First-principles data

hybrid DFT (HSE06) gives F-for-S substitution in suspended single-layer GeS with puckered (phosphorene-like) structure (remark: such sites, shapes and spins missed their lab check) a net spin moment (charge -1) of 0.0 μB, a distance from the F atom to its nearest neighbour, Ge (charge -1) of 1.79 Å and a Bader charge of the F atom (charge -1) of -0.78 e.
DFT (r2SCAN) gives B on Ge's site in alpha-quartz GeO2 [P3121] (charge -1, C2 symmetry, local vibrational mode: the 3rd highest of 4, in a phonon gap) (remark: its lab check passed, but had no case like this) a harmonic wavenumber of 777 cm-1 and a harmonic wavenumber (¹⁰B in place of ¹¹B at the defect's B) of 789 cm-1.
HSE06-D3(BJ) on r2SCAN+rVV10 geometries gives a bilayer of PtSSe (Se-Pt-S from the bottom) on GaS sliding from AbbA BaC to AbbA CbA stacking (site order bottom to top, uppercase = anion, coherently strained layers) (remark: not checked against measurements) a change in the electrostatic potential step (vacuum above minus below) of -54.2 mV and a switchable 2D polarization (half the magnitude of the change in the vertical dipole per area) of 0.240 pC/m.
DFT (r2SCAN) gives the Bi$_\text{Y}$ defect in YAG (YAG) [Ia$\bar{3}$d, cubic] a unpaired electrons (charge +2) of 0.0, a unpaired electrons (charge +1) of 1, a unpaired electrons (charge 0) of 0.0 and a local moment on the Bi atom (charge +1, in its PAW sphere) of 0.15 μB.